Computed values

formula; symmetry; theory; remark; formation energy from the elements [eV per atom]
ZrSnS4; P2/m; rev-vdW-DF2; -; -1.0
Co2 Ge1 Ni1 Si2 Ti3; Pm; MACE-MPA-0 (machine-learned potential); -; -0.7
ilmenite-type magnesium metastannate; -; r2SCAN; -; -2.3
Hf3 N4 V1; Cmmm; r2SCAN; doubtful: it includes the strain energy of another functional's geometry; -1.7
Ag1 S3 Sb1; C2/m; PBE+D3(BJ); doubtful: it relaxed to a cell whose proportions differ from the given one's by over 8%; 0.0
Pt2 S2 Se4 Ti1; P3m1; PBE+D3(BJ); -; -0.7
Mo1 O10 Pb4 W1; Cm; PBE; -; -1.7
Al1 As1 Ga2 Sb2; Imm2; PBE; -; -0.2